First-principles data

With rev-vdW-DF2, we obtain for CH3Cl on the (101) face of Al/Cu-terminated θ-CuAl2 (remark: this method missed its lab check on binding energies) a harmonic free energy of adsorption at 10 Pa (200 °C) of 0.73 eV, a harmonic free energy of adsorption at 10 Pa (300 °C) of 0.93 eV and a harmonic free energy of adsorption at 10 Pa (400 °C) of 1.12 eV.
With DFT-r2SCAN, we obtain for an O atom (bonded to 2 Ga and 1 Zn; 2.84 Å from the defect) at an O vacancy (charge 0; the missing O was bonded to 1 In, 1 Ga and 1 Zn; nearest metals Ga at 1.7 Å, In at 1.8 Å, Zn at 1.9 Å, Ga at 3.7 Å and In at 4.0 Å) in amorphous In-Ga-Zn oxide (In:Ga:Zn = 1:2:1) (remark: such values missed their lab check; a learned potential made the glass) a quadrupole coupling C_Q of ¹⁷O of -6.26 MHz and a field-gradient asymmetry η of 0.68.
Calculations on Nb substituting for W in amorphous W50Si20N30 (sample mean, one value per site) with DFT-r2SCAN (remark: not checked against measurements; a learned potential made the glass; some hops don't start from their lowest state; sites were chosen for an easy hop of the host's atom) yield a binding energy to a neighbouring W vacancy (positive if they attract) of 0.22 eV, a barrier to hop into a neighbouring W vacancy of 1.01 eV and an activation energy of the vacancy hop relative to W's own (barrier difference less binding) of -0.53 eV.
With PBEsol on HSE06 geometries, we obtain for substitutional Bi on the Zn site (Bi(Zn)) in zinc oxide (q = +2, S = 1/2, approximately C_3v symmetry) (remark: another electronic state than HSE06's; not a gapped ground state in this method) a net spin on all the Bi atoms of 0.06 electrons, a net spin on all the O atoms of 0.75 electrons and a net spin on all the Zn atoms of 0.19 electrons.